First-principles data

According to DFT-PBE, the (010) face of orthorhombic barium dichloride (Pnma) (7.1-Å-thick slab) has a mean distance to the nearest neighbour of 3.032 Å, a distance between the film's outermost nuclei of 6.884 Å and a shortest distance between two atoms of 2.964 Å.
At the DFT-PBEsol level, matlockite-type BaFI shows a calculated band gap of 3.92 eV.
According to PBE+D3(BJ), the (100) surface of BaLa2Cl8 (C2/m) (8.4 Å film) (remark: doubtful: it includes the strain energy of another functional's geometry) has a surface energy of 0.41 J/m².
According to DFT-PBE, MgAu2Al (P6_3/mmc) has a lattice constant a of 4.413 Å and a lattice constant c of 8.713 Å.
At the DFT-PBEsol level, germanium triphosphide (GeP3) (R-3m) shows a lattice constant a of 7.053 Å and a lattice constant c of 9.501 Å. In experiments on it, a = 6.989, c = 9.986 Å (SnP3 type, high-pressure phase, hexagonal axes).
At the DFT-PBE level, the (100) face of ZrFePdSi2 (I-4m2) (3.9-Å-thick slab) (remark: doubtful) shows a surface energy of 1.88 J/m².
According to DFT-PBEsol, a neutral W interstitial in WP (P-6m2) (36-atom cell) has a density of states within about 0.4 eV of the Fermi level of 0.436 states/eV per atom.
According to DFT-r2SCAN, the (001) face of CoWP (Pnma) (13.4-Å-thick slab) has a work function of 4.33 eV.
According to AM05, the (010) face of MgSnO2 (P2_1/m) (5.3-Å-thick slab) has an ionization energy of 4.19 eV.
According to DFT-PBE, the (110) face of ordered Sc0.5Al0.5N (P4/mmm) (4.3-Å-thick slab) has a mean distance to the nearest neighbour of 2.053 Å, a distance between the film's outermost nuclei of 2.276 Å and a shortest distance between two atoms of 1.943 Å.
According to DFT-PBEsol, ordered Ta1.5Nb0.5CrN3 (P3) has a formation energy of -1.03 eV per atom.
At the DFT-PBEsol level, the (110) face of AuGaAl (P4mm) (10.8-Å-thick slab) shows a surface energy of 0.81 J/m².
At the PBE+D4 level, ordered Cd0.2Zn0.8O (Cm) shows a hole mass (harmonic mean over directions) of 0.218 m_e.
According to DFT-PBEsol, a neutral lithium antisite on the arsenic site in LiCoAs (P4/nmm) (24-atom supercell, elemental reference states) has a formation energy of 2.22 eV.
According to DFT-PBEsol, the (010) surface of ZrTiN2O (Cc) (10.8 Å film) has a calculated smallest direct gap of 1.578 eV.
According to DFT-r2SCAN, the (010) face of Sr3As4 (Fdd2) (13.3-Å-thick slab) has a surface energy of 0.55 J/m².
At the r2SCAN+SOC level, the (11-20) face of PTaC2 (R3m) (12.1-Å-thick slab) (remark: doubtful: the cells may differ in a second way, such as a distortion that only some of them made, so their differences needn't come from the stated change) shows a density of states within about 0.2 eV of the Fermi level of 0.417 states/eV per atom.
At the revPBE level, the (010) face of VSi (Amm2) (7.5-Å-thick slab) shows a work function of 3.95 eV.
According to PET-OMat-S (machine-learned potential), a neutral Pd interstitial in Pd (Fm-3m) (27-atom cell, from the pure elements) has a formation energy of 5.29 eV.
According to DFT-PBEsol, a neutral lanthanum monovacancy in hexagonal lanthanum(III) oxide (P-3m1) (30-atom supercell at +1.5% equibiaxial strain parallel to (0001), La-rich growth conditions) has a formation energy of 12.50 eV.
At the MACE-MPA-0 (machine-learned potential) level, NiAgIn (P3m1) shows a shear modulus (Hill average) of 23.88 GPa, a Young's modulus (Hill average) of 66.47 GPa, an elastic constant C11 of 166.1 GPa, an elastic constant C12 of 92.92 GPa, an elastic constant C13 of 66.26 GPa and an elastic constant C33 of 143.8 GPa.
According to DFT-PBEsol, the (100) face of AgAl5 (C2/m) (21.2-Å-thick slab) (remark: doubtful: it includes the strain energy of another functional's geometry) has a surface energy of 0.99 J/m².
According to DFT-PBEsol, the (110) surface of Ni2GeSi (Pmm2) (6.8 Å film) has a surface energy of 1.03 J/m².
According to LDA (VWN), the (001) surface of rutile MoO2 (P42/mnm) (6.7 Å film) has a density of states within about 0.2 eV of the Fermi level of 0.241 states/eV per atom.